Relaxed structures from a DFT study of the ligand transfer F* + BBr3 → Br* + BFBr2, which hands Br to a top Zn atom (originally bonded to 5 F) on ZnF2(110)

They can include metastable forms and reference structures, such as a clean host or a free molecule. Learned potentials proposed many of the starting structures, and made any amorphous part.

A slab (BBr3F96Zn48), relaxed in r2SCAN+rVV10 with the first 40 atoms held:
148
Lattice="13.2354 0 0 6.6177 12.4841 0 0 0 25" pbc="T T F"
F 0.038 0 6
F 6.654 0 6
F 6.655 3.121 6
F 13.273 3.121 6
F 6.655 6.242 6
F 13.272 6.242 6
F 6.656 9.364 6
F 13.272 9.363 6
F 4.474 1.561 6.997
F 11.092 1.561 6.997
F 4.474 4.682 6.997
F 11.091 4.682 6.997
F 4.474 7.803 6.997
F 11.091 7.803 6.997
F 11.091 10.924 6.997
F 17.709 10.924 6.997
Zn 6.56 1.561 7.133
Zn 13.178 1.561 7.133
Zn 6.56 4.682 7.133
Zn 13.178 4.682 7.133
Zn 6.56 7.803 7.133
Zn 13.178 7.803 7.133
Zn 6.56 10.924 7.133
Zn 13.178 10.924 7.133
F 2.024 1.561 7.246
F 8.642 1.561 7.245
F 8.642 4.682 7.246
F 15.259 4.682 7.246
F 8.642 7.803 7.246
F 15.259 7.803 7.245
F 8.642 10.924 7.246
F 15.259 10.924 7.246
Zn 3.267 0 7.311
Zn 9.885 0 7.311
Zn 3.267 3.121 7.311
Zn 9.884 3.121 7.311
Zn 9.884 6.242 7.311
Zn 16.502 6.242 7.311
Zn 9.884 9.363 7.311
Zn 16.502 9.363 7.311
F 6.454 0.004 8.55
F 13.079 0.022 8.546
F 13.081 9.362 8.548
F 6.461 3.123 8.556
F 13.09 3.117 8.564
F 6.462 6.239 8.559
F 13.086 6.225 8.551
F 6.462 9.364 8.554
F 3.362 0.014 9.267
F 10.05 0.036 9.259
F 3.352 3.119 9.271
F 10.035 3.148 9.289
F 3.363 6.233 9.271
F 10.024 6.21 9.291
F 10.014 9.339 9.263
F 16.636 9.356 9.257
F 14.562 7.82 10.409
F 7.937 10.913 10.391
F 14.556 10.938 10.411
Zn 6.609 0.006 10.546
F 1.295 1.584 10.539
F 7.931 1.562 10.45
F 7.935 4.68 10.488
F 14.535 4.653 10.521
Zn 13.224 6.266 10.517
F 7.932 7.792 10.452
Zn 13.235 9.379 10.548
Zn 9.921 10.919 10.539
Zn 16.543 10.922 10.521
Zn 6.61 12.458 10.507
Zn 3.3 1.562 10.568
F 5.278 1.559 10.639
Zn 9.924 1.587 10.586
Zn 6.611 3.123 10.553
Zn 13.214 3.125 10.558
Zn 3.3 4.681 10.566
F 5.278 4.681 10.637
Zn 6.611 6.236 10.561
Zn 9.923 7.78 10.598
F 11.918 7.825 10.645
Zn 16.541 7.799 10.57
Zn 6.622 9.348 10.564
F 11.903 10.93 10.643
F 18.535 10.907 10.636
F 11.945 1.57 10.748
Zn 9.922 4.693 10.691
F 11.938 4.668 10.729
F 5.285 7.801 10.654
F 9.805 9.393 11.835
F 16.467 9.371 11.844
F 16.486 12.452 11.809
F 3.2 0.004 11.862
F 3.228 3.122 11.87
F 9.842 3.089 11.905
F 16.445 6.233 11.873
F 9.87 6.285 11.934
F 6.632 3.115 12.545
F 13.438 6.348 12.485
F 13.417 9.423 12.543
F 6.82 12.34 12.493
F 13.311 12.481 12.542
F 6.672 6.25 12.556
F 6.756 9.352 12.572
F 13.402 3.116 12.78
F 11.287 4.637 13.607
Zn 13.287 1.398 13.737
F 11.291 1.511 13.745
Zn 3.335 0.007 13.816
Zn 3.346 3.133 13.819
Zn 13.254 4.847 13.818
Zn 3.32 6.248 13.831
F 11.273 7.875 13.757
Zn 9.988 9.376 13.785
Zn 16.623 9.366 13.797
Zn 16.611 12.468 13.763
F 8.722 1.465 13.88
Zn 9.937 3.112 13.938
F 8.722 4.703 13.866
F 4.602 7.793 13.907
F 11.211 10.946 13.879
F 17.865 10.924 13.894
F 4.54 1.563 13.958
Zn 6.667 1.571 13.957
F 4.545 4.702 13.977
Zn 6.686 4.688 13.978
Zn 10.029 6.237 13.999
Zn 6.701 7.78 13.999
Zn 13.303 7.909 13.966
Zn 6.693 10.863 14.033
Zn 13.304 10.97 13.989
F 2.063 1.595 14.112
F 15.298 4.641 14.113
F 15.39 7.831 14.095
F 8.773 7.856 14.09
F 8.759 10.941 14.149
F 15.4 10.916 14.096
F 13.371 6.306 15.043
F 6.594 0.038 15.125
F 13.227 0.041 15.072
F 6.634 3.12 15.104
F 6.629 6.228 15.136
F 13.22 9.429 15.14
F 6.583 9.329 15.165
F 12.511 3.891 15.806
Br 9.995 2.787 16.4
Br 10.603 6.037 16.425
B 11.526 4.163 16.733
Br 12.15 4.087 18.577

A slab (BBr3F96Zn48), relaxed in r2SCAN+rVV10 with the first 40 atoms held:
148
Lattice="13.2354 0 0 6.6177 12.4841 0 0 0 25" pbc="T T F"
F 0.038 0 6
F 6.654 0 6
F 6.655 3.121 6
F 13.273 3.121 6
F 6.655 6.242 6
F 13.272 6.242 6
F 6.656 9.364 6
F 13.272 9.363 6
F 4.474 1.561 6.997
F 11.092 1.561 6.997
F 4.474 4.682 6.997
F 11.091 4.682 6.997
F 4.474 7.803 6.997
F 11.091 7.803 6.997
F 11.091 10.924 6.997
F 17.709 10.924 6.997
Zn 6.56 1.561 7.133
Zn 13.178 1.561 7.133
Zn 6.56 4.682 7.133
Zn 13.178 4.682 7.133
Zn 6.56 7.803 7.133
Zn 13.178 7.803 7.133
Zn 6.56 10.924 7.133
Zn 13.178 10.924 7.133
F 2.024 1.561 7.246
F 8.642 1.561 7.245
F 8.642 4.682 7.246
F 15.259 4.682 7.246
F 8.642 7.803 7.246
F 15.259 7.803 7.245
F 8.642 10.924 7.246
F 15.259 10.924 7.246
Zn 3.267 0 7.311
Zn 9.885 0 7.311
Zn 3.267 3.121 7.311
Zn 9.884 3.121 7.311
Zn 9.884 6.242 7.311
Zn 16.502 6.242 7.311
Zn 9.884 9.363 7.311
Zn 16.502 9.363 7.311
F 13.082 3.143 8.544
F 13.079 9.34 8.541
F 6.455 0.001 8.552
F 13.073 0.001 8.55
F 6.463 3.126 8.56
F 6.459 6.242 8.558
F 13.086 6.244 8.56
F 6.456 9.359 8.552
F 3.409 0.001 9.258
F 10.02 0.032 9.26
F 3.362 3.132 9.269
F 10.028 3.159 9.294
F 3.35 6.246 9.271
F 10.048 6.215 9.296
F 10.048 9.322 9.264
F 16.603 9.347 9.265
F 1.327 1.534 10.383
F 7.94 7.795 10.442
F 7.936 10.917 10.407
F 14.554 10.943 10.37
F 7.93 1.573 10.453
Zn 13.23 3.087 10.5
F 7.943 4.689 10.482
F 14.533 4.708 10.528
Zn 13.212 6.243 10.543
F 14.532 7.78 10.531
Zn 6.621 9.354 10.549
Zn 13.235 9.397 10.499
Zn 9.921 10.92 10.527
Zn 16.541 10.93 10.526
Zn 6.614 0.017 10.558
F 11.916 1.543 10.646
Zn 3.305 1.559 10.564
Zn 9.919 1.591 10.603
Zn 6.615 3.133 10.562
Zn 3.302 4.682 10.565
F 5.279 4.688 10.639
Zn 6.616 6.242 10.557
Zn 9.929 7.772 10.602
Zn 16.541 7.802 10.571
F 11.91 10.934 10.634
Zn 6.612 12.468 10.557
F 5.283 1.569 10.652
Zn 9.927 4.678 10.701
F 5.283 7.807 10.65
F 11.95 7.802 10.744
F 18.526 10.91 10.653
F 11.951 4.688 10.752
F 9.829 9.391 11.821
F 16.436 12.45 11.82
F 9.834 12.479 11.847
F 3.199 3.126 11.866
F 9.865 3.092 11.94
F 16.459 6.241 11.869
F 9.875 6.274 11.936
F 16.42 9.365 11.853
F 13.485 2.961 12.467
F 6.672 6.258 12.547
F 6.747 9.361 12.544
F 13.462 9.529 12.48
F 6.721 0.001 12.559
F 6.677 3.139 12.553
F 6.796 12.439 12.557
F 13.39 6.259 12.761
F 11.326 4.66 13.645
Zn 13.285 4.499 13.699
F 11.31 7.9 13.694
Zn 13.3 7.991 13.71
Zn 3.368 0.003 13.801
F 11.263 1.488 13.771
Zn 3.318 3.116 13.823
Zn 3.379 6.236 13.817
Zn 9.961 9.38 13.776
Zn 16.556 9.364 13.807
Zn 16.6 12.468 13.771
F 4.585 1.567 13.884
F 8.742 4.706 13.912
F 4.54 7.827 13.918
F 11.227 10.922 13.895
F 17.825 10.904 13.861
F 8.729 1.48 13.961
Zn 13.286 1.483 14.011
Zn 6.682 1.586 13.977
Zn 9.983 3.113 14.01
F 4.54 4.653 13.963
Zn 6.7 4.69 14.004
Zn 10.024 6.244 13.987
Zn 6.687 7.804 13.964
F 8.762 7.855 14.014
Zn 6.674 10.899 13.986
Zn 13.294 10.994 14.032
F 2.138 1.554 14.139
F 15.293 4.729 14.088
F 15.298 7.756 14.109
F 8.765 10.945 14.107
F 15.369 10.909 14.15
F 13.282 3.146 15.037
F 6.623 3.129 15.122
F 6.507 6.263 15.093
F 6.585 9.347 15.116
F 13.234 9.329 15.065
F 6.558 0.044 15.156
F 19.82 12.437 15.157
Br 10.728 6.352 16.336
Br 10.287 2.974 16.452
F 8.285 4.956 16.827
B 9.524 4.767 17.243
Br 9.877 4.812 19.16

A slab (BBr3F96Zn48), relaxed in r2SCAN+rVV10 with the first 40 atoms held:
148
Lattice="13.2354 0 0 6.6177 12.4841 0 0 0 25" pbc="T T F"
F 0.038 0 6
F 6.654 0 6
F 6.655 3.121 6
F 13.273 3.121 6
F 6.655 6.242 6
F 13.272 6.242 6
F 6.656 9.364 6
F 13.272 9.363 6
F 4.474 1.561 6.997
F 11.092 1.561 6.997
F 4.474 4.682 6.997
F 11.091 4.682 6.997
F 4.474 7.803 6.997
F 11.091 7.803 6.997
F 11.091 10.924 6.997
F 17.709 10.924 6.997
Zn 6.56 1.561 7.133
Zn 13.178 1.561 7.133
Zn 6.56 4.682 7.133
Zn 13.178 4.682 7.133
Zn 6.56 7.803 7.133
Zn 13.178 7.803 7.133
Zn 6.56 10.924 7.133
Zn 13.178 10.924 7.133
F 2.024 1.561 7.246
F 8.642 1.561 7.245
F 8.642 4.682 7.246
F 15.259 4.682 7.246
F 8.642 7.803 7.246
F 15.259 7.803 7.245
F 8.642 10.924 7.246
F 15.259 10.924 7.246
Zn 3.267 0 7.311
Zn 9.885 0 7.311
Zn 3.267 3.121 7.311
Zn 9.884 3.121 7.311
Zn 9.884 6.242 7.311
Zn 16.502 6.242 7.311
Zn 9.884 9.363 7.311
Zn 16.502 9.363 7.311
F 6.457 -0.001 8.549
F 13.075 0.001 8.55
F 6.461 3.126 8.557
F 13.082 3.135 8.55
F 6.461 6.243 8.559
F 13.083 6.242 8.564
F 13.082 9.35 8.55
F 6.461 9.359 8.557
F 3.409 0.004 9.259
F 3.377 3.129 9.269
F 10.036 3.161 9.269
F 3.378 6.242 9.269
F 10.029 6.242 9.292
F 10.036 9.324 9.269
F 16.612 9.356 9.269
F 16.645 12.481 9.259
F 1.327 1.547 10.405
F 7.937 1.567 10.415
F 7.937 10.918 10.416
F 14.562 10.938 10.404
Zn 6.618 0.012 10.548
Zn 9.927 1.566 10.528
Zn 13.235 3.106 10.521
F 7.94 4.692 10.469
F 14.543 4.707 10.496
F 7.94 7.793 10.469
F 14.543 7.778 10.496
Zn 13.234 9.379 10.521
Zn 9.926 10.919 10.528
Zn 6.618 12.473 10.549
F 11.918 1.549 10.649
Zn 3.308 1.563 10.567
Zn 6.621 3.127 10.556
Zn 3.306 4.683 10.566
Zn 9.927 4.709 10.637
Zn 6.61 6.243 10.56
Zn 13.222 6.242 10.568
Zn 9.927 7.776 10.636
Zn 16.541 7.801 10.566
Zn 6.62 9.358 10.556
F 11.918 10.936 10.648
Zn 16.543 10.922 10.566
F 5.291 1.567 10.661
F 5.286 4.679 10.656
F 11.936 4.694 10.727
F 5.286 7.806 10.656
F 11.935 7.791 10.727
F 18.526 10.917 10.661
F 9.83 0.003 11.841
F 9.842 3.087 11.833
F 9.844 9.397 11.834
F 9.83 12.482 11.842
F 3.205 3.13 11.868
F 16.458 6.242 11.87
F 16.44 9.355 11.868
F 9.873 6.243 11.96
F 6.777 0.027 12.547
F 13.443 3.04 12.494
F 13.441 9.444 12.492
F 6.778 12.458 12.547
F 6.731 3.117 12.552
F 6.675 6.243 12.557
F 6.732 9.367 12.552
F 13.392 6.243 12.722
F 11.287 4.616 13.747
Zn 3.362 0.005 13.798
Zn 3.334 3.125 13.826
Zn 9.985 3.106 13.794
Zn 13.288 4.567 13.848
Zn 3.359 6.243 13.822
F 11.287 7.868 13.754
Zn 13.288 7.918 13.847
Zn 9.985 9.379 13.794
Zn 16.57 9.361 13.826
Zn 16.598 12.481 13.797
F 11.229 1.544 13.863
F 4.593 1.571 13.869
F 4.561 4.675 13.939
F 4.562 7.81 13.939
F 11.229 10.941 13.864
F 17.829 10.914 13.869
Zn 13.302 1.489 13.967
Zn 6.68 1.594 13.993
F 8.75 4.619 13.971
Zn 6.689 4.686 13.981
Zn 9.998 6.242 14.024
Zn 6.69 7.799 13.982
F 8.751 7.865 13.975
Zn 6.68 10.892 13.993
Zn 13.302 10.997 13.966
F 8.768 1.548 14.109
F 2.148 1.557 14.122
F 15.32 4.714 14.123
F 15.321 7.771 14.123
F 8.768 10.937 14.11
F 15.384 10.928 14.12
F 13.243 3.084 15.041
F 13.248 9.402 15.039
F 6.585 0.04 15.127
F 6.578 3.142 15.128
F 6.644 6.242 15.117
F 6.578 9.343 15.129
F 19.821 12.446 15.128
F 13.006 6.242 15.41
Br 10.311 6.226 16.443
B 12.474 6.241 16.758
Br 12.938 4.6 17.71
Br 12.914 7.892 17.704

A slab (BBr3F96Zn48), relaxed in r2SCAN+rVV10 with the first 40 atoms held:
148
Lattice="13.2354 0 0 6.6177 12.4841 0 0 0 25" pbc="T T F"
F 0.038 0 6
F 6.654 0 6
F 6.655 3.121 6
F 13.273 3.121 6
F 6.655 6.242 6
F 13.272 6.242 6
F 6.656 9.364 6
F 13.272 9.363 6
F 4.474 1.561 6.997
F 11.092 1.561 6.997
F 4.474 4.682 6.997
F 11.091 4.682 6.997
F 4.474 7.803 6.997
F 11.091 7.803 6.997
F 11.091 10.924 6.997
F 17.709 10.924 6.997
Zn 6.56 1.561 7.133
Zn 13.178 1.561 7.133
Zn 6.56 4.682 7.133
Zn 13.178 4.682 7.133
Zn 6.56 7.803 7.133
Zn 13.178 7.803 7.133
Zn 6.56 10.924 7.133
Zn 13.178 10.924 7.133
F 2.024 1.561 7.246
F 8.642 1.561 7.245
F 8.642 4.682 7.246
F 15.259 4.682 7.246
F 8.642 7.803 7.246
F 15.259 7.803 7.245
F 8.642 10.924 7.246
F 15.259 10.924 7.246
Zn 3.267 0 7.311
Zn 9.885 0 7.311
Zn 3.267 3.121 7.311
Zn 9.884 3.121 7.311
Zn 9.884 6.242 7.311
Zn 16.502 6.242 7.311
Zn 9.884 9.363 7.311
Zn 16.502 9.363 7.311
F 13.09 0.006 8.541
F 6.468 6.24 8.548
F 13.098 6.231 8.55
F 6.478 9.367 8.547
F 13.088 9.354 8.536
F 13.095 12.481 8.549
F 6.47 3.124 8.551
F 13.101 3.137 8.551
F 3.336 0.009 9.268
F 9.993 0.02 9.269
F 3.289 3.136 9.293
F 10.008 3.175 9.298
F 3.294 6.201 9.271
F 10.013 6.193 9.299
F 10.001 9.336 9.266
F 16.565 9.383 9.262
F 1.292 1.542 10.5
F 7.918 1.571 10.479
Zn 6.583 3.125 10.545
Zn 13.195 3.085 10.513
F 7.92 4.686 10.516
Zn 6.58 6.24 10.539
Zn 13.194 6.273 10.513
F 7.921 7.792 10.479
F 14.52 7.815 10.491
Zn 16.521 7.812 10.513
Zn 13.218 9.406 10.505
F 7.923 10.893 10.457
Zn 9.911 10.911 10.54
F 14.542 10.955 10.453
Zn 6.597 12.443 10.518
Zn 6.592 0.024 10.56
F 5.26 1.55 10.577
F 11.914 1.528 10.619
Zn 3.284 1.566 10.606
Zn 9.908 1.59 10.568
Zn 3.278 4.655 10.65
F 5.257 4.68 10.598
F 5.261 7.823 10.553
Zn 9.91 7.772 10.572
F 11.924 7.832 10.647
Zn 6.598 9.343 10.556
F 11.896 10.944 10.596
Zn 16.525 10.94 10.571
F 18.504 10.895 10.605
F 11.941 4.688 10.732
F 14.495 4.687 10.654
Zn 9.899 4.682 10.771
F 16.501 6.307 11.825
F 9.872 0.001 11.865
F 9.95 3.031 11.934
F 3.266 3.082 11.947
F 9.948 6.333 11.939
F 9.893 9.363 11.856
F 16.432 9.36 11.864
F 9.854 12.447 11.852
F 6.516 3.054 12.524
F 6.501 6.322 12.517
F 13.313 9.522 12.509
F 6.645 12.335 12.518
F 6.658 0.021 12.574
F 13.301 2.925 12.573
F 13.295 6.451 12.628
F 6.656 9.335 12.568
F 8.56 4.675 13.348
F 11.362 4.687 13.501
Zn 13.256 4.667 13.488
F 15.192 4.762 13.598
Zn 9.943 0.049 13.82
Zn 13.211 1.366 13.849
Zn 16.54 6.265 13.777
Zn 13.213 8.023 13.804
Zn 9.952 9.306 13.811
Zn 16.507 9.385 13.82
Zn 9.904 12.443 13.809
F 1.99 1.478 13.935
F 4.505 4.733 13.876
Zn 6.609 4.685 13.886
F 4.495 1.501 14.005
Zn 6.6 1.593 13.995
F 11.21 1.598 14.028
Zn 3.278 3.113 13.99
Zn 9.864 3.224 14.016
Zn 9.857 6.125 14.018
F 4.48 7.845 14.02
Zn 6.621 7.778 13.986
F 8.724 7.799 14.037
Zn 6.621 10.84 14.023
F 11.172 10.882 13.968
F 17.77 10.942 13.955
Zn 13.242 11.02 14.034
F 8.706 1.561 14.05
F 11.236 7.752 14.06
F 15.231 7.774 14.094
F 8.707 10.873 14.072
F 15.319 10.948 14.086
F 6.573 3.172 15.088
F 6.642 6.205 15.08
F 13.233 9.387 15.118
F 19.819 12.438 15.131
F 6.58 0.06 15.179
F 6.563 9.305 15.163
F 13.31 3.118 15.279
F 13.643 5.291 15.645
Br 9.861 4.682 16.015
B 13.82 4.036 16.236
Br 2.688 3.637 16.356
Br 13.078 3.848 18.019

A slab (BBr3F96Zn48), relaxed in r2SCAN+rVV10 with the first 40 atoms held:
148
Lattice="13.2354 0 0 6.6177 12.4841 0 0 0 25" pbc="T T F"
F 0.038 0 6
F 6.654 0 6
F 6.655 3.121 6
F 13.273 3.121 6
F 6.655 6.242 6
F 13.272 6.242 6
F 6.656 9.364 6
F 13.272 9.363 6
F 4.474 1.561 6.997
F 11.092 1.561 6.997
F 4.474 4.682 6.997
F 11.091 4.682 6.997
F 4.474 7.803 6.997
F 11.091 7.803 6.997
F 11.091 10.924 6.997
F 17.709 10.924 6.997
Zn 6.56 1.561 7.133
Zn 13.178 1.561 7.133
Zn 6.56 4.682 7.133
Zn 13.178 4.682 7.133
Zn 6.56 7.803 7.133
Zn 13.178 7.803 7.133
Zn 6.56 10.924 7.133
Zn 13.178 10.924 7.133
F 2.024 1.561 7.246
F 8.642 1.561 7.245
F 8.642 4.682 7.246
F 15.259 4.682 7.246
F 8.642 7.803 7.246
F 15.259 7.803 7.245
F 8.642 10.924 7.246
F 15.259 10.924 7.246
Zn 3.267 0 7.311
Zn 9.885 0 7.311
Zn 3.267 3.121 7.311
Zn 9.884 3.121 7.311
Zn 9.884 6.242 7.311
Zn 16.502 6.242 7.311
Zn 9.884 9.363 7.311
Zn 16.502 9.363 7.311
F 6.462 3.126 8.547
F 13.089 3.136 8.53
F 6.464 6.257 8.542
F 13.078 9.348 8.542
F 13.086 12.475 8.55
F 19.701 12.462 8.545
F 13.098 6.253 8.553
F 6.466 9.366 8.558
F 3.341 3.127 9.264
F 10.005 3.175 9.284
F 9.996 6.208 9.298
F 3.343 6.286 9.274
F 9.998 9.34 9.273
F 16.593 9.366 9.299
F 9.969 12.462 9.268
F 16.628 12.458 9.269
F 1.322 1.542 10.37
F 7.911 1.566 10.447
Zn 9.91 1.581 10.531
Zn 6.594 3.118 10.545
Zn 13.208 3.096 10.488
Zn 3.287 4.688 10.533
F 7.932 4.671 10.487
F 14.517 4.705 10.529
Zn 6.6 6.226 10.503
Zn 13.208 6.254 10.535
F 7.908 7.82 10.509
Zn 13.218 9.398 10.501
F 7.917 10.893 10.515
F 14.546 10.935 10.451
Zn 19.84 12.482 10.525
Zn 6.605 0.013 10.56
F 5.258 1.544 10.595
F 11.916 1.542 10.579
Zn 3.289 1.552 10.566
F 5.265 4.675 10.57
Zn 9.917 7.778 10.565
F 14.526 7.806 10.556
Zn 16.529 7.838 10.642
Zn 6.594 9.354 10.557
Zn 9.911 10.915 10.565
F 11.891 10.944 10.608
Zn 16.532 10.908 10.635
F 11.934 4.698 10.677
F 5.281 7.832 10.663
F 11.934 7.806 10.699
F 18.536 10.899 10.717
Zn 9.911 4.677 10.779
F 9.847 0.026 11.829
F 16.458 6.214 11.843
F 9.922 3.018 11.905
F 3.217 3.123 11.856
F 9.878 6.351 11.932
F 9.887 9.365 11.864
F 9.826 12.473 11.88
F 16.44 9.368 11.984
F 0.153 0.063 12.517
F 13.466 2.948 12.457
F 6.518 3.058 12.529
F 6.574 6.205 12.466
F 13.279 9.512 12.495
F 6.672 0.017 12.569
F 13.372 6.296 12.705
F 6.74 9.355 12.69
F 8.596 4.658 13.402
F 11.339 4.695 13.373
Zn 13.266 4.531 13.633
F 4.617 7.762 13.75
Zn 13.28 7.976 13.732
Zn 9.955 0.067 13.784
Zn 3.314 3.107 13.81
Zn 3.356 6.24 13.794
Zn 6.661 7.693 13.825
Zn 9.997 9.311 13.812
Zn 6.652 11.016 13.835
F 17.871 11.012 13.789
Zn 9.925 12.46 13.838
Zn 6.659 4.63 13.919
F 4.542 1.533 13.952
Zn 6.652 1.571 13.998
F 11.213 1.591 13.977
Zn 13.252 1.563 14.047
Zn 9.951 3.23 14.013
F 4.523 4.659 13.999
F 15.27 4.705 14.027
Zn 9.907 6.13 14
F 15.273 7.699 14.031
F 11.262 7.75 13.997
Zn 16.592 9.388 14.042
F 11.174 10.899 13.992
Zn 13.291 10.996 14.028
F 15.344 11.008 14.003
F 2.101 1.56 14.138
F 8.724 1.593 14.058
F 8.714 7.84 14.086
F 8.698 10.867 14.083
F 13.204 3.239 15.036
F 6.65 6.222 15.027
F 6.62 3.135 15.12
F 13.281 9.334 15.065
F 6.662 12.451 15.107
F 6.559 0.034 15.172
F 6.372 9.369 15.318
Br 10.017 4.736 16.013
Br 16.917 9.2 16.443
B 5.874 9.464 16.679
F 6.015 10.698 17.137
Br 6.553 8.006 17.784

A slab (BrF95Zn48), relaxed in r2SCAN+rVV10 with the first 40 atoms held:
144
Lattice="13.2354 0 0 6.6177 12.4841 0 0 0 25" pbc="T T F"
F 0.038 0 6
F 6.654 0 6
F 6.655 3.121 6
F 13.273 3.121 6
F 6.655 6.242 6
F 13.272 6.242 6
F 6.656 9.364 6
F 13.272 9.363 6
F 4.474 1.561 6.997
F 11.092 1.561 6.997
F 4.474 4.682 6.997
F 11.091 4.682 6.997
F 4.474 7.803 6.997
F 11.091 7.803 6.997
F 11.091 10.924 6.997
F 17.709 10.924 6.997
Zn 6.56 1.561 7.133
Zn 13.178 1.561 7.133
Zn 6.56 4.682 7.133
Zn 13.178 4.682 7.133
Zn 6.56 7.803 7.133
Zn 13.178 7.803 7.133
Zn 6.56 10.924 7.133
Zn 13.178 10.924 7.133
F 2.024 1.561 7.246
F 8.642 1.561 7.245
F 8.642 4.682 7.246
F 15.259 4.682 7.246
F 8.642 7.803 7.246
F 15.259 7.803 7.245
F 8.642 10.924 7.246
F 15.259 10.924 7.246
Zn 3.267 0 7.311
Zn 9.885 0 7.311
Zn 3.267 3.121 7.311
Zn 9.884 3.121 7.311
Zn 9.884 6.242 7.311
Zn 16.502 6.242 7.311
Zn 9.884 9.363 7.311
Zn 16.502 9.363 7.311
F 13.095 3.138 8.537
F 13.079 9.347 8.543
F 6.463 3.125 8.555
F 6.463 6.243 8.554
F 13.099 6.25 8.556
F 6.465 9.365 8.554
F 13.085 12.479 8.552
F 19.7 12.475 8.553
F 9.996 0.012 9.265
F 3.34 3.132 9.271
F 10.001 3.172 9.291
F 3.325 6.244 9.271
F 10.02 6.204 9.293
F 10.027 9.339 9.27
F 16.578 9.367 9.271
F 9.997 12.467 9.264
F 1.321 1.527 10.392
F 14.546 10.943 10.427
F 7.914 1.57 10.464
Zn 13.213 3.083 10.493
F 7.926 4.688 10.514
Zn 6.599 6.246 10.55
Zn 13.203 6.247 10.54
F 7.922 7.803 10.462
F 14.526 7.793 10.535
Zn 13.222 9.397 10.502
F 7.931 10.908 10.466
Zn 6.603 0.018 10.564
F 11.914 1.53 10.61
Zn 3.292 1.553 10.559
F 5.264 1.552 10.609
Zn 9.911 1.584 10.56
Zn 6.596 3.128 10.551
Zn 3.29 4.681 10.567
F 5.265 4.689 10.61
F 14.523 4.705 10.559
F 5.262 7.819 10.604
Zn 9.919 7.777 10.563
Zn 16.525 7.81 10.561
Zn 6.601 9.354 10.556
Zn 9.914 10.915 10.561
F 11.901 10.941 10.631
Zn 16.532 10.934 10.561
Zn 6.607 12.465 10.563
F 11.942 4.687 10.683
F 11.945 7.807 10.725
F 18.515 10.911 10.656
Zn 9.913 4.678 10.766
F 16.452 12.475 11.849
F 9.915 3.024 11.915
F 3.214 3.119 11.87
F 9.895 6.339 11.917
F 16.468 6.251 11.866
F 9.887 9.364 11.856
F 16.431 9.361 11.875
F 9.838 12.481 11.867
F 13.473 2.926 12.458
F 6.522 3.079 12.534
F 6.521 6.309 12.535
F 13.364 9.513 12.498
F 6.705 0.014 12.576
F 6.703 9.352 12.561
F 6.727 12.453 12.575
F 13.407 6.299 12.735
F 8.59 4.666 13.407
F 11.348 4.696 13.367
Zn 13.266 4.506 13.634
Zn 13.256 7.985 13.742
Zn 9.953 0.048 13.799
Zn 3.31 3.108 13.823
Zn 3.335 6.252 13.81
Zn 9.973 9.315 13.808
Zn 16.548 9.388 13.829
Zn 9.943 12.464 13.822
Zn 6.652 4.686 13.92
F 11.202 10.891 13.949
F 17.799 10.947 13.912
F 4.549 1.538 13.957
Zn 13.251 1.504 14.037
Zn 6.656 1.595 13.997
F 11.206 1.575 13.963
Zn 9.949 3.224 14.008
F 4.506 4.671 13.999
Zn 9.916 6.124 13.988
F 4.512 7.831 14.006
Zn 6.661 7.798 13.986
F 11.273 7.756 13.986
Zn 6.653 10.901 13.99
Zn 13.273 11.003 14.036
F 2.104 1.558 14.137
F 8.727 1.574 14.068
F 15.264 4.725 14.054
F 8.761 7.799 14.067
F 15.273 7.779 14.105
F 8.747 10.898 14.08
F 15.348 10.943 14.12
F 13.211 3.197 15.022
F 6.615 3.166 15.108
F 6.626 6.225 15.09
F 6.581 9.347 15.129
F 13.248 9.344 15.08
F 6.578 0.05 15.172
F 6.615 12.443 15.167
Br 10.04 4.711 16.006
